Compound  Symmetry  Case  Theory  Remark  Result
diffusion of the Ni self-interstitial along the coincidence interface of NiAl(110) with Ru(0001)  -  CSL-type match of 8:15 surface cells, in-plane rotation 30°, Ru strain -0.2% and -2.2%  DFT-PBEsol  the same calculation in r2SCAN missed its lab check; an idealized interface; a path might leave an antisite behind; may depend on the cell's width  lowest-direction migration energy relative to bulk 0.91 eV; migration barrier in the easiest direction minus the bulk's, plus the segregation energy -1.07 eV
IGZO  P2/m  aluminum-for-gallium substitution next to a silicon-for-gallium substitution (Al_Ga–Si_Ga), net charge +1, row-wise ordering of Ga and Zn atoms  DFT (r2SCAN)  -  Bader partial charge q on one oxygen atom lying 1.3 Å from the defect center -1.52 e; Bader partial charge q on one oxygen atom lying 1.5 Å from the defect center -1.45 e; mean Bader charge on 2 O atoms at 2.5 Å from the defect centre -1.49 e; mean Bader charge on 2 O atoms at 2.6 Å from the defect centre -1.44 e; mean Bader charge on 3 Zn atoms at 2.8 Å from the defect centre 1.34 e; Bader partial charge q on one zinc atom lying 2.9 Å from the defect center 1.33 e
the gas-phase dissociation SnH2(PH3) → SnH(PH3) + H  -  -  CCSD(T)//ωB97X-D3(BJ)  not checked against measurements  BDE(0 K) 2.68 eV
Al  Fm-3m  in uniaxial strain normal to (110), lateral lattice held  DFT (r2SCAN)  -  length of the most stretched Al–Al bond at 15% tensile strain 3.243 angstrom
the reaction HCOOH* → HCO* + OH* on Mo(110) precovered with 10.7 F per nm²  -  1.12 nm² cell  RPBE//rev-vdW-DF2  not checked against measurements; the layer rearranges into a higher form than its reference, and a lower one may exist; the layer has a lower arrangement that the search missed  reaction energy with each species adsorbed separately -1.40 eV
c-silicon  -  selenium on a lattice site (Se_Si), net spin moment: 0 μB for charge +2, 1 μB for charge +1  DD-r2SCAN  such values missed their lab check  luminescence band width at 0 K for capture of an electron by the defect with charge +2 0.08 eV; PL band width W(0 K) for hole capture by the +1 state 0.08 eV
an extra O atom in amorphous W4N  -  mean over cells  r2SCAN on a learned potential's geometries  a learned potential made the glass  mean hop length along the easiest endless path 1.5 Å
Sc2Ir  Fd-3m  r2SCAN structure  r2SCAN with spin–orbit coupling + Boltzmann transport with a constant relaxation time  the same calculation in r2SCAN missed its lab check on Hall coefficients for a constant mean free path  ordinary low-field Hall coefficient R_H at 295 K (negative for electrons) -11.7 ×10⁻¹⁰ m³/C
amorphous InGaZnO_x (In/Ga/Zn molar ratio 1/3/2)  -  metal with a share of the trapped electrons at an O vacancy (charge 0)  DFT (r2SCAN)  such values missed their lab check, which had only other elements; a learned potential made the glass  absolute value of C_Q(¹¹⁵In), averaged over 7 In-occupied sites 282 MHz; min. absolute ¹¹⁵In QCC (C_Q, 7 In sites) 167 MHz; unsigned quadrupolar coupling C_Q of the ¹¹⁵In nucleus, greatest value among 7 sites where the species is In 386 MHz; 1σ spread in the magnitude of C_Q(¹¹⁵In) across 7 In sites 77 MHz
product complex of the gas-phase ligand exchange MoF6 + Al(N(CH3)2)3 → Mo(N(CH3)2)F5 + Al(N(CH3)2)2F  -  singlet state  ωB97M-V//ωB97X-D3(BJ) (ωB97X-V for some structures)  not checked against measurements  relative enthalpy at 298 K (vs. separated reactants) -199.8 kJ mol⁻¹
cubic diamond (carbon)  -  magnesium interstitial (Mg_i)  r2SCAN with HSE06 band edges  the carriers may be the host's own; a lower state may be missing; a further charge may be stable  upper limit of the stable charge-state range 2 e; q_min (lowest stable charge state) 0.00 e
amorphous SiO2 bearing 4.1 OH per nm², with adsorbed PH3  -  coverage 0.69 × 10¹⁴ cm⁻², molecular state  ωB97M-V//r2SCAN+rVV10  the same calculation in r2SCAN+rVV10 missed its lab check; one small patch, and a learned potential made the glass; the surface is metastable, as it has a lower form  binding energy to the surface (negative if bound) -0.46 eV
gaseous SiF3(OSiMe3)  -  name: trifluoro(trimethylsiloxy)silane  ωB97M-V//ωB97X-D3(BJ)  not checked against measurements; the ion is at best metastable  anion vertical electron detachment energy (VEDE) 2.05 eV
formation of [WO(OH)2(H2O)3]⁺ by H⁺-coupled single-electron reduction of [WO2(OH)(H2O)3]⁺ in water  -  -  r2SCAN-D4/SMD//B3LYP-D4 with no outer waters  the same calculation in ωB97M-V/SMD missed its lab check; the method's mean absolute error on like measurements is 0.26 V  standard electrode potential relative to the standard hydrogen electrode (SHE) -0.58 V
elementary step *PtF6 + *SiI3 → *PtF5 + *SiFI3 on the Si-terminated (011) surface of PtSi (b < a < c setting)  -  -  harmonic transition-state theory on rev-vdW-DF2  this method missed its lab check on barriers; a pose with a barely broken bond is lower; no saddle, as the path falls straight to the products; further bonds break past the saddle  log10 of the forward rate constant in site⁻¹ s⁻¹ at 200 °C and unit coverages 13.0; log10 of the forward rate constant in site⁻¹ s⁻¹ at 300 °C and unit coverages 13.1; log10 of the forward rate constant in site⁻¹ s⁻¹ at 400 °C and unit coverages 13.1; log10 k_b (s⁻¹ per site, unit coverages) at 300 °C 3.6
uncovered Ag(111) surface  -  reaction MoO2Cl2 → MoO2Cl* + Cl* (dissociative adsorption), periodic surface cell, 1.15 nm²  transition-state theory on r2SCAN+rVV10  this method missed its lab check on barriers; the saddle may be that of another motion  common logarithm of the rate constant in s⁻¹ for going from the path's initial state over the barrier at 100 °C 11.2; common logarithm of the rate constant in s⁻¹ for going from the path's initial state over the barrier at 200 °C 11.4; common logarithm of the rate constant in s⁻¹ for going from the path's initial state over the barrier at 300 °C 11.6; common logarithm of the rate constant in s⁻¹ for going from the path's initial state over the barrier at 400 °C 11.7